Calculated properties

Calculations on L21 NbRu2Al with MGGAC yield a calculated E_gap of 0.00 eV. Calculations on Ca3SeTe2 in P-3m1 with AM05 yield an elastic stiffness c13 of 28.07 GPa, an elastic stiffness c33 of 70.11 GPa, an elastic stiffness c44 of 33.94 GPa, a Poisson's ratio (Voigt–Reuss–Hill average) of 0.233, a polycrystalline longitudinal elastic wave velocity v_l of 4.284 km s⁻¹ and a transverse sound velocity v_t of the polycrystalline aggregate of 2.527 km s⁻¹.